Calculated properties

aluminum selenide (Al₂Se₃) (R3̄c) | GGA-PBEsol | electron effective mass 0.10 electron masses
Li₃CuO₃ (P4₂/mnm) | GGA-PBE | lattice constant a 8.771 Å | lattice constant c 3.611 Å | density 3.165 g/cm³ | mean distance to the nearest neighbour 1.885 Å; vs experiment: a = 8.71, c = 3.58 Å (Li3AuO3 type, powder, X-ray diffraction), density 3.17 g/cm³ (Li3AuO3 type, powder)
ordered Mg₀.₂Zn₀.₈O (R3m), -2.25% biaxial strain in the (0001) plane | GGA-PBE | energy relative to the unstrained cell 10.43 meV/atom | mean in-plane stress, positive in tension -5.450 GPa
Mg6S3Te2Se (P31m) | revPBE+D3 | volume 26 Å³ per atom